First-principles data

compound	symmetry	case	theory	remark	result
NbPd2	Immm, No. 71	at 12 GPa	HSE12s	-	theoretical Eg 0.00 eV
CGe2Si7	R3m, No. 160	-	HSE06 hybrid DFT	-	theoretical Eg 0.00 eV
SnHg4SeTe4	Imm2	-	r2SCAN+rVV10	-	formation energy from the elements -0.12 eV per atom
C5FeS5	C2/c, No. 15	at 2 GPa	DFT-LDA	doubtful	CBM effective mass 4.02 mₑ
BiI6InNa2	R3, No. 146	+1% equibiaxial strain in (0001)	HSE06 hybrid DFT	-	theoretical minimum direct band gap 2.315 eV; direction-averaged hole mass mh (harmonic mean) 0.469 mₑ; strain-induced change in total energy 0.368 meV atom⁻¹; mean biaxial stress (tension positive) 0.157 GPa
CdOZnZr4	P-1, No. 2	-	DFT (PBEsol)	-	V/N 18.0 Å³/atom
ZrPdSi	P-62m	-	PET-OMat-S (machine-learned potential)	-	lowest optical phonon frequency at Γ (imaginary shown as negative) 91.75 cm^-1
Ti7P3	P63mc	on the lattice of Sc7P3	DFT (PBEsol)	-	D(E) averaged from about 0.4 eV below to about 0.4 eV above EF 1.254 states/eV per atom
AuW2	C2/m, No. 12	-	WC	-	D(E) averaged from about 0.2 eV below to about 0.2 eV above EF 0.703 states/eV per atom
YNi2Ga	P63/mmc	-	DFT (PBEsol)	-	formation energy from the elements -0.58 eV per atom
C4Cr2MoTa	Cm, No. 8	-	r2SCAN meta-GGA	-	V/N 9.7 Å³/atom
Rb3SbF6	R3	-	r2SCAN+rVV10	-	V/N 19.9 Å³/atom